First-principles data

PBEsol (partly with r2SCAN force constants) + T-matrix and Boltzmann transport run on 4H-silicon carbide, Fe_Si center, 4H, Si(h) site, charge state -1, 5 unpaired electrons, free-carrier scattering neglected, defect concentration 1×10²⁰ cm⁻³, directionally averaged (remark: the same calculation in r2SCAN missed its lab check on dopants that give free carriers; the defect's scattering is probably a little low; leaves out scattering by the defect's spin or reorientation) finished: lattice thermal conductivity at 300 K (with only the defect's force-constant change) = 307 W/(m K)